compound; space group; functional; result
cubic AuInMg₃; Pm3̄m; r²SCAN; "R at λ = 450 nm 72 %; R at λ = 550 nm 75 %; R at λ = 633 nm 81 %; R at λ = 650 nm 82 %"
orthorhombic F₅RbSe; Pnma; r²SCAN; "NN Se–F separation 1.74 Å; NN Rb–F separation 2.89 Å"
orthorhombic CuPuRbS₃; Cmcm; r²SCAN+rVV10; J_s 0.32 T
Cs2SiB4S9; C2; HSE06; computed energy band gap 3.3 eV